First-principles data

CoRh<sub>2</sub>Pt<sub>9</sub> (P4/mmm, tetragonal) by DFT-r2SCAN → energy of formation -0.06 eV/atom